Computed values

Crystal; Space group; Case; experimental value; Method; Remark; Computed bandgap energy [eV]
hexagonal Mg1 Mo1 N2; No. 194; -; -; r²SCAN+SOC; -; 0.8
monoclinic As4 Ca2 Sr1 Tl2; No. 12; using the SrCa2In2As4 cell parameters; -; HISS; -; 0.6
hexagonal Si1 Ti1; No. 194; -; Si1 Ti1 (Pnma): band gap = 0 eV (metallic, no gap); MS2; -; 0.0
monoclinic Bi1 In2 Sb1 Se4; No. 10; -; -; HSEsol; -; 0.0
monoclinic ordered PtSn0.5Si0.5S; No. 4; -; -; OFR2; -; 0.8
Li2HgSnSeTe3; Cm; -; -; LDA; -; 0.4
monoclinic ordered BaPdSi1.5Ge1.5; No. 5; -; -; HISS; -; 0.0
wurtzite ZnO; -; -3% isotropic strain within the (10-10) plane; unstrained ZnO (hexagonal, P63mc): band gap = 3.3 eV; mBJ; -; 2.6
rhombohedral S2 Se1 Zr3; No. 155; -; -; r²SCAN+D3(BJ)-ATM; -; 0.0
monoclinic ordered V5In0.5Ga0.5; No. 12; (100)-plane biaxial strain: +2%, cell clamped out of plane; -; HSE06; -; 0.0
monoclinic Mg1 O6 V2; No. 12; -1.2% strain applied along the [100] axis; -; HSE06; doubtful: a label or description may not fit the structure that was computed; 4.2
Pb4SeTe3; P4/mmm; +3% biaxial strain in the (110) plane; -; r²SCAN; -; 0.7
Ca2CuAuO4; P4/mmm; -; -; HISS; -; 0.0
triclinic Br3 Cd1 Cl3 Rb1 Sb1; No. 1; -0.8% strain applied along the [100] axis; -; BLYP; -; 3.1
AlN; F-43m; -; band gap = 5.34 eV (zincblende); HSE06; -; 4.6
trigonal As2 Ga5 N6 Sb3; No. 156; -; -; HSEsol; -; 0.0
monoclinic As1 Au1 Te4; No. 12; -0.75% strain applied along the [100] axis; -; HSE06; -; 0.0
In2Al3N5; R3m; -; -; DSH+SOC; -; 2.5
monoclinic Ag1 Au1 C6 Cu1 Na3; No. 8; -; -; HSE06; -; 2.1
tetragonal Ag1 La1 Na1 Y1; No. 99; -; -; HSE06; -; 0.0
rhombohedral B1 Ga2 In1 P4; No. 160; -0.5% isotropic strain within the (0001) plane; -; HISS; -; 1.3
LaSCl; Pnma; -; -; HISS+SOC; -; 3.0
monoclinic As5 B2 Ga1 In2; No. 8; -; -; N12; -; 0.2
cubic O6 Ra2 Sn1 Zr1; No. 225; +2% isotropic strain within the (001) plane; -; HSE06; -; 5.1